DFT results

Calculations on the Σ5 (310)[001] symmetric tilt grain boundary in bcc W with PBEsol + Landauer transport (remark: the same calculation in r2SCAN missed its lab check) yield an area-normalized resistance of 1.02 fΩ m², an electron reflection coefficient R (mean) of 49.3 % and a Landauer conductance per unit area of 0.4820 ×10¹⁵ S/m².
With r2SCAN + Landauer transport, we obtain for the (11-22)[1-100] symmetric tilt grain boundary in AlB2-type TiB2 (remark: this method missed its lab check on pure metals' clean boundaries) an area-normalized resistance of 4.37 fΩ m², an electron reflection coefficient R (mean) of 58.8 % and a Landauer conductance per unit area of 0.1345 ×10¹⁵ S/m².